DFT results

PBEsol with a finer k-mesh on r2SCAN+rVV10 geometries gives a ferroelectric Pca2_1 Hf0.5Zr0.5O2(001) film sandwiched between Ti-terminated TiN(111) electrodes under short-circuit conditions (8 cation planes thick, ordered alloy, rock-salt TiN strained to fit the film, abrupt single-domain model, polarization counted from cubic fluorite, with 1/2 O added and 1/2 H added for each outermost cation at its top interface, at the top electrode) (remark: the same calculation in r2SCAN+rVV10 missed its lab check; includes any change in the interface's bonding) a change in the interfacial barrier E_C − E_F on ferroelectric switching (P away from minus toward the electrode) of -0.25 eV.
LDA on r2SCAN+rVV10 geometries gives a shorted Hf0.5Zr0.5O2-based FeCAP (Pca21 phase, (001) orientation) with CoSi2(001) electrodes terminated by silicon (8 cation planes thick, ordered alloy, fluorite-type CoSi2 strained to fit the film, abrupt single-domain model, polarization counted from cubic fluorite, with 1/2 O removed and 1/2 F added for each outermost cation at its top interface, at the top electrode) (remark: the same calculation in r2SCAN+rVV10 missed its lab check; the electrode is strained by up to 5.1%; includes any change in the interface's bonding) a change in the interfacial barrier E_C − E_F on ferroelectric switching (P away from minus toward the electrode) of -0.62 eV.
LDA on r2SCAN+rVV10 geometries gives a shorted capacitor of polar (Pca21) ZrO2 (001) between NiAl(110) electrodes (8 cation planes thick, CsCl-type NiAl strained to fit the film, abrupt single-domain model, polarization counted from cubic fluorite) (remark: the same calculation in r2SCAN+rVV10 missed its lab check; the electrode is strained by up to 7.8%; an electrode reconstructed; includes any change in the interface's bonding) a change in the interfacial barrier E_C − E_F on ferroelectric switching (P away from minus toward the electrode) of 0.18 eV.
spin-polarized r2SCAN+rVV10 on geometries relaxed without spin predicts that a ferroelectric Pca2_1 Hf0.5Zr0.5O2(001) film sandwiched between Ta-terminated TaN(111) electrodes under short-circuit conditions (8 cation planes thick, ordered alloy, rock-salt TaN strained to fit the film, abrupt single-domain model, polarization counted from cubic fluorite, with 1/2 O added for each outermost cation at its top interface, at the bottom electrode) (remark: the same calculation in r2SCAN+rVV10 missed its lab check; an electrode reconstructed; includes any change in the interface's bonding) has a change in the interfacial barrier E_C − E_F on ferroelectric switching (P away from minus toward the electrode) of -0.76 eV.